DFT results

crystal, symmetry, system, functional, remark, result
reaction Rh(acac)(cod)* → Rh(acac)* + cod* on Rh(211) precovered with 11.2 B per nm², -, "1.78 nm² cell, acac: acetylacetonate, cod: 1,5-cyclooctadiene", harmonic transition-state theory on optB88-vdW//rev-vdW-DF2, "the same calculation in rev-vdW-DF2 missed its lab check on clean surfaces' barriers; the barrier may be far too high, as the path may not begin at the reactant's lowest pose; DFT didn't follow the whole path; may be too fast, as any rise to the separated fragments isn't counted", log10 of the reaction probability per collision from the gas (300 °C) 0.0
SiO2 on Si3N4, -, Si atom (bonded to 4 N at 1.69 to 2.03 Å; 2.9 Å from the defect's centre; 5.2 Å into the amorphous Si3N4 from the other interface) at an N vacancy (charge +1; 5.8 Å into the amorphous Si3N4 from the interface) in a stack, HSE06 ΔSCF, atoms' shifts narrowly missed their lab check; one small model of the interface; atoms move off their sites; a lower structure may be missing; the frozen core made Si's shifts 12% too large in test molecules, core-level Si 2p binding-energy shift (relative to the same atom without the defect) 0.66 eV
beta-PbF2 (111), -, "reaction PbI* + F* + HI(g) → PbI2* + HF(g) at a top Pb atom (originally bonded to 7 F), 1.35 nm² surface cell", ωB97M-V//r2SCAN+rVV10, not checked against measurements; may include a rearrangement of the surface, reaction energy of the ligand's uptake -0.54 eV
reaction Ru(EtCp)2* + O* → Ru(EtCp)* + cyclo[C(CH2CH3)CHCH(O)CHCH]* on Ru(10-11), -, -, RPBE//rev-vdW-DF2, "only an estimate, as no saddle converged", activation barrier from the separately adsorbed reactants 1.56 eV
hexagonal boron nitride, -, "aluminum substituting for boron adjacent to carbon substituting for boron, at the measured lattice, charge 0, spin 1/2, about C1 symmetry, nucleus: N with 1 C at 1.40 Å and 2 B at 1.43 to 1.46 Å, 1.4 Å from the atom with the most spin", r2SCAN on HSE06 geometries, -, quadrupole coupling eQVzz/h of ¹⁴N 2.10 MHz; net spin on the atom (in its Voronoi cell) 0.026 electrons
bare Al(111), -, "band of the rock of CH3 bonded to Si (the highest in wavenumber of 3 such; 3 modes per cell) at the reacting site after the step SiMe3(NMe2) → SiMe3* + NMe2*, 1.1 nm² cell", rev-vdW-DF2, such values missed their lab check in r2SCAN+rVV10; the product may have lower forms, harmonic wavenumber (intensity-weighted mean) 811 cm-1
a-InGaZnO4 at a low density of 5.53 g/cm³, -, "O atom (bonded to 1 In and 2 Ga; to 1 In, 2 Ga and 1 Zn without the defect; 3.14 Å from the defect) at an O vacancy (charge 0; the missing O was bonded to 2 In and 2 Ga; nearest metals Ga at 1.8 Å, In at 1.9 Å, Ga at 2.4 Å, In at 2.6 Å and Ga at 3.4 Å)", HSE06 on r2SCAN geometries, such values missed their lab check; a learned potential made the glass, quadrupole coupling C_Q of ¹⁷O 4.95 MHz
sellaite (magnesium fluoride), -, niobium substituting for magnesium, r2SCAN, -, "distance from the Nb atom to its nearest neighbour, F (charge +3) 1.92 Å; displacement of the Nb atom from the lattice site (charge +3) 0.49 Å; distance from the Nb atom to its nearest neighbour, F (charge +1) 2.05 Å; displacement of the Nb atom from the lattice site (charge +1) 0.01 Å; distance from the Nb atom to its nearest neighbour, F (charge 0) 2.16 Å; displacement of the Nb atom from the lattice site (charge 0) 0.01 Å"
Zr solute at the bcc Mo Σ5 (001) twist grain boundary, -, "replacing Mo at the most open boundary site, coverage of one solute atom per 0.99 nm²", r2SCAN, this method missed its lab check, segregation energy from a substitutional site in bulk Mo (negative if bound) -0.63 eV
ordered Hf0.5Zr0.5O2, Pc, "fluorine substituting for oxygen adjacent to titanium substituting for hafnium, polar orthorhombic phase, Hf and Zr in alternate (001) planes, charge -1, spin 1, on the O site with 2 Hf and 1 Zr at a mean 2.11 Å, about C1 symmetry, nucleus: O with 1 Hf at 2.10 Å, 2 Zr at 2.13 to 2.18 Å and 1 Ti at 2.20 Å, 2.2 Å from the atom with the most spin", HSE06, "the sign means little, as η is near 1", quadrupole coupling eQVzz/h of ¹⁷O 1.01 MHz; field-gradient asymmetry η 0.93
"α-cristobalite SiO2(101) with 4.9 single silanols per nm², after adding 2.5 HF per nm²", -, "one impact of a neutral 50 eV Ar atom, incident along the normal, on a line that passes 1.30 Å from O 1.1 Å below the top and 0.26 Å from Si 2.1 Å below the top, slab at 0 K", r2SCAN molecular dynamics, "not checked against measurements; a longer run might end differently; one trajectory, not a mean", "number of the slab's bonds left broken (between the atoms that remain, after relaxing) 1; number of new bonds in the slab (between the atoms that remain, after relaxing) 1"
atomic H adsorbed on Si-terminated TaSi2(10-12) precovered with 7.9 Si per nm², -, 1.53 nm² cell, rev-vdW-DF2, -, net Bader charge on the adsorbate -0.54 e; work function change on adsorption -0.03 eV; highest harmonic wavenumber of the adsorbate 1224 cm-1
the reaction IrCl(CO)3* → IrCl(CO)2* + CO* on Ir(111) precovered with 5.8 NH per nm², -, 1.03 nm² cell, r2SCAN+rVV10//rev-vdW-DF2, "the same calculation in rev-vdW-DF2 missed its lab check on clean surfaces' barriers; the layer rearranges into a higher form than its reference, and a lower one may exist", "energy of the transition state relative to the gas-phase reactant -3.13 eV; energy of the transition state less that on the clean surface, both relative to the gas 0.80 eV"
baddeleyite-type hafnium oxide, -, "silicon substituting for hafnium adjacent to the copper interstitial, charge state +3", r2SCAN, such values missed their lab check, "initial-state O 1s binding-energy shift from the perfect crystal (mean over 2 atoms 1.3 Å from the defect's centre) 2.34 eV; initial-state O 1s binding-energy shift from the perfect crystal (one atom 2.2 Å from the defect's centre) 0.14 eV; initial-state O 1s binding-energy shift from the perfect crystal (one atom 2.5 Å from the defect's centre) 1.03 eV; initial-state O 1s binding-energy shift from the perfect crystal (one atom 2.6 Å from the defect's centre) 1.22 eV; initial-state O 1s binding-energy shift from the perfect crystal (one atom 2.7 Å from the defect's centre) 0.99 eV; initial-state O 1s binding-energy shift from the perfect crystal (one atom 2.9 Å from the defect's centre, the lower in value of 2 sorts there) 1.88 eV"
wurtzite-phase Al0.67Sc0.33N(0001) layer between two molybdenum (110) contacts held at the same potential, -, "8 cation planes thick, ordered alloy with zigzag chains of the rarer cation, bcc Mo strained to fit the film, abrupt single-domain model, with 1/3 H added for each outermost cation at its top interface, polarized away from the top interface", r2SCAN+rVV10, the same calculation in HSE06 missed its lab check, electron barrier (interface that the polarization points away from) 1.09 eV; electron barrier (interface that the polarization points toward) 1.41 eV; hole barrier (interface that the polarization points away from) 2.22 eV; hole barrier (interface that the polarization points toward) 1.90 eV
rutile (titanium dioxide), -, "aluminum substituting for titanium adjacent to the hydrogen interstitial, charge -1, spin 1/2, about C1 symmetry, nucleus: Ti with 6 O at 1.97 to 2.04 Å, with the most spin", PBEsol on HSE06 geometries, "hardly checked against measurements for such a metal; the orbital term is left out, and may be large", axial ⁴⁷Ti hyperfine coupling b (A∥ = a + 2b) 6.50 MHz